| compound | symmetry | theory | remark | energy relative to the F-43m order [meV/atom] |
|---|---|---|---|---|
| AuLiSb | P4222, no. 93 | LDA | doubtful: it includes the strain energy of another functional's geometry | 103.7 |